First-principles data

| Compound | Space group | Method | Result |
|---|---|---|---|
| LaRhAl4Si2 | P4/mmm | r2SCAN | B0 106 GPa |
| SbBrCl3 | P1 | optB86b-vdW | interchain binding energy 153 meV/Å; E_chain − E_bulk per unit length (free chain vs. most stable solid) 229 meV/Å |
| SbPO4 | P4/nmm | derived from diffusion Monte Carlo on cohesion (with LDA's fixed nodes) and from the RPA on formation and cohesion (on r²SCAN's orbitals) | cohesive-energy deficit in the random-phase approximation (RPA) 0.25 eV/atom |
| Ta2Bi2O | I4/mmm | r²SCAN+rVV10 | volume per atom 21.7 Å^3/atom |
| Sc2Sn3N4 | P-3m1 | r²SCAN+rVV10 | crystal density 5.91 g/cm³; energy above the lowest-energy combination of other phases 330 meV/atom; cohesive energy per atom 4.91 eV/atom |
| ZrNiAg2 | Cmcm | r2SCAN | crystal density 8.92 g/cm³; energy above the lowest-energy combination of other phases 82 meV/atom; cohesive energy per atom 4.17 eV/atom; total DOS at the Fermi energy 0.45 per eV per atom |
| Mn3GaB | Pm-3m | r2SCAN | formation energy per atom -0.14 eV/atom |
| BeMnF6 | P21/m | r2SCAN | average voltage vs. Li down to 1.5 V 3.16 V; specific capacity Q for Li at potentials ≥ 1.5 V 602 mAh/g; relative volume change upon reaction with lithium down to 1.5 V 20 % |